binary-encounter-Bethe (BEB) theory on Hartree-Fock orbitals with an ωB97M-V threshold gives gaseous AlMe(OtBu) (name: (tert-butoxo)(methyl)aluminium) (remark: not checked against measurements) a total electron ionization cross section at 8 eV of 0.245 Å², a total electron ionization cross section at 10 eV of 0.684 Å², a total electron ionization cross section at 12 eV of 1.12 Å², a total electron ionization cross section at 15 eV of 2.54 Å², a total electron ionization cross section at 20 eV of 6.51 Å² and a total electron ionization cross section at 30 eV of 12.3 Å².

binary-encounter-Bethe (BEB) theory on Hartree-Fock orbitals with an ωB97M-V threshold predicts that gaseous Mo(CO)(PF3) (name: carbonyl(trifluorophosphine)molybdenum) (remark: not checked against measurements; Hartree-Fock's electronic state may differ from DFT's; a ground state's spin is unsure) has a total electron ionization cross section at 8 eV of 0.0671 Å², a total electron ionization cross section at 10 eV of 0.649 Å², a total electron ionization cross section at 12 eV of 1.54 Å², a total electron ionization cross section at 15 eV of 2.74 Å², a total electron ionization cross section at 20 eV of 4.83 Å² and a total electron ionization cross section at 30 eV of 8.70 Å².

binary-encounter-Bethe (BEB) theory on Hartree-Fock orbitals with an ωB97M-V threshold predicts that gaseous TaMe4 (name: tetramethyltantalum) (remark: not checked against measurements; Hartree-Fock's electronic state may differ from DFT's; a structure keeps a stray imaginary mode) has a total electron ionization cross section at 8 eV of 0.339 Å², a total electron ionization cross section at 10 eV of 0.666 Å², a total electron ionization cross section at 12 eV of 1.27 Å², a total electron ionization cross section at 15 eV of 2.97 Å², a total electron ionization cross section at 20 eV of 7.26 Å² and a total electron ionization cross section at 30 eV of 12.8 Å².

binary-encounter-Bethe (BEB) theory on Hartree-Fock orbitals with an ωB97M-V threshold gives gaseous MoCp (name: (cyclopentadienyl)molybdenum) (remark: not checked against measurements; Hartree-Fock's electronic state may differ from DFT's) a total electron ionization cross section at 8 eV of 0.662 Å², a total electron ionization cross section at 10 eV of 1.61 Å², a total electron ionization cross section at 12 eV of 2.92 Å², a total electron ionization cross section at 15 eV of 4.80 Å², a total electron ionization cross section at 20 eV of 8.11 Å² and a total electron ionization cross section at 30 eV of 12.6 Å².

binary-encounter-Bethe (BEB) theory on Hartree-Fock orbitals with an ωB97M-V threshold gives gaseous TiI (name: titanium monoiodide) (remark: not checked against measurements; Hartree-Fock's electronic state may differ from DFT's) a total electron ionization cross section at 8 eV of 0.330 Å², a total electron ionization cross section at 10 eV of 1.08 Å², a total electron ionization cross section at 12 eV of 2.58 Å², a total electron ionization cross section at 15 eV of 4.71 Å², a total electron ionization cross section at 20 eV of 7.09 Å² and a total electron ionization cross section at 30 eV of 9.37 Å².

binary-encounter-Bethe (BEB) theory on Hartree-Fock orbitals with an ωB97M-V threshold gives gaseous BMe2(NH3) (name: amminedimethylboron) (remark: not checked against measurements) a total electron ionization cross section at 8 eV of 0.955 Å², a total electron ionization cross section at 10 eV of 1.51 Å², a total electron ionization cross section at 12 eV of 1.99 Å², a total electron ionization cross section at 15 eV of 3.18 Å², a total electron ionization cross section at 20 eV of 5.64 Å² and a total electron ionization cross section at 30 eV of 9.20 Å².

binary-encounter-Bethe (BEB) theory on Hartree-Fock orbitals with an ωB97M-V threshold predicts that gaseous Ir(CO)4 (name: tetracarbonyliridium) (remark: not checked against measurements; Hartree-Fock's electronic state may differ from DFT's) has a total electron ionization cross section at 8 eV of 0.109 Å², a total electron ionization cross section at 10 eV of 0.388 Å², a total electron ionization cross section at 12 eV of 0.816 Å², a total electron ionization cross section at 15 eV of 1.88 Å², a total electron ionization cross section at 20 eV of 3.89 Å² and a total electron ionization cross section at 30 eV of 8.52 Å².

binary-encounter-Bethe (BEB) theory on Hartree-Fock orbitals with an ωB97M-V threshold predicts that gaseous Ti(SH) (name: (sulfanyl)titanium) (remark: not checked against measurements; its ionization threshold is unsure; Hartree-Fock's electronic state may differ from DFT's) has a total electron ionization cross section at 8 eV of 0.436 Å², a total electron ionization cross section at 10 eV of 1.15 Å², a total electron ionization cross section at 12 eV of 2.26 Å², a total electron ionization cross section at 15 eV of 3.88 Å², a total electron ionization cross section at 20 eV of 5.94 Å² and a total electron ionization cross section at 30 eV of 8.01 Å².